Calculated properties

In0.5Ga0.5As(110) (clean surface), surface As atom (bonded to Ga, and to O and Ru of the adsorbate; 1.5 Å above the adsorbate-free surface's top heavy atom) beside intact adsorbed RuO4, surface coverage 0.69 nm⁻² by HSE06 ΔSCF on r2SCAN+rVV10 geometries (remark: its lab check passed, but had no case like this; the alloy is an ordered stand-in; its calibration, in a metal, may not carry over; a bond of the surface opens; less sure, as electrons probably drifted into a level that the hole pulls down) => As 3d5/2 core-level binding energy (CLBE, from the surface's pre-adsorption vacuum level, aligned to one measured peak) 47.04 eV